According to DFT (LDA), niobium(IV) sulfide (NbS2) (space group R-3m) has a density of states N(E) averaged over approximately E_F ± 0.2 eV of 0.634 states/eV per atom and an average Fermi velocity of 4.197 10⁵ m/s. At the hybrid DFT (HSE06) level, AgIn2Pt3 (space group P4/mmm) shows a density of states N(E) averaged over approximately E_F ± 0.2 eV of 0.294 states/eV per atom. According to hybrid DFT (HSE06), Al3InN3Sb (space group Cm) has a density of states N(E) averaged over approximately E_F ± 0.2 eV of 0.105 states/eV per atom. At the DFT (LDA) level, NbSnPtS6 (space group P3m1) (at 4 GPa) shows a density of states N(E) averaged over approximately E_F ± 0.2 eV of 0.279 states/eV per atom. According to DFT (r2SCAN), PdPt5Ta4 (space group P4/mmm) (+4.5% uniaxial strain along [100], other dimensions held) has a density of states N(E) averaged over approximately E_F ± 0.2 eV of 0.691 states/eV per atom and a uniaxial stress σ (positive in tension) of 13.92 GPa. According to optPBE-vdW, mercury monoxide (HgO) (space group Pm-3m) (on the lattice of CdO) has a density of states N(E) averaged over approximately E_F ± 0.2 eV of 0.502 states/eV per atom and an average Fermi velocity of 1.826 10⁵ m/s. At the DFT (PBEsol) level, CdLaNi (space group P-62m) shows a density of states N(E) averaged over approximately E_F ± 0.2 eV of 0.701 states/eV per atom. At the DFT (r2SCAN) level, Hf5W2 (space group R-3m) (remark: doubtful: the cells may differ in a second way, such as a distortion that only some of them made, so their differences needn't come from the stated change) shows a density of states N(E) averaged over approximately E_F ± 0.2 eV of 1.330 states/eV per atom, a single-crystal elastic constant C11 of 164.5 GPa, a single-crystal elastic constant C12 of 108.7 GPa, a single-crystal elastic constant C13 of 85.21 GPa, a single-crystal elastic constant C33 of 179.0 GPa and a single-crystal elastic constant C44 of 30.55 GPa. According to AM05, SiTi5 (space group R32) (at 5 GPa) has a density of states N(E) averaged over approximately E_F ± 0.2 eV of 0.938 states/eV per atom. At the OFR2 level, Te4Zr5 (space group I4/m) (+1.6% biaxial strain in the (001) plane) shows a density of states N(E) averaged over approximately E_F ± 0.2 eV of 0.666 states/eV per atom. At the DFT (PBEsol) level, ScTiZr6 (space group P-6m2) shows a density of states N(E) averaged over approximately E_F ± 0.2 eV of 0.811 states/eV per atom. According to DFT (r2SCAN), yttrium nickel borocarbide (YNi2B2C) (space group I4/mmm) (+1.5% shear strain between [001] and [100]) has a density of states N(E) averaged over approximately E_F ± 0.2 eV of 0.483 states/eV per atom, an E(ε) − E(0) of 0.492 meV per atom and a stress in shear of 0.995 GPa.